Computed values

Compound; Case; Theory; Remark; Log10 of the uptake rate on Cu(111) over that on SiO2 (150 °C); Log10 of the uptake rate on Cu(111) over that on SiO2 (250 °C); Log10 of the uptake rate on Cu(111) over that on SiO2 (350 °C)
pair of bare Cu(111) and, as its reference, amorphous SiO2 with 4.1 OH/nm²; initial uptake of bis(N,N'-diisopropylacetamidinato)cobalt with no inhibitor, precursor partial pressure 10 Pa; transition-state theory on r2SCAN+rVV10 (no better than guessing on published processes); "this method missed its lab check on sticking probabilities; first steps on ideal surfaces, not a film's selectivity; one patch of a glass that a learned potential made; the slab has a lower form; this approach missed its lab check on selectivity; uptake on Cu(111) may be too high; uptake on SiO2 is rough"; 2.3; 3.1; 4.3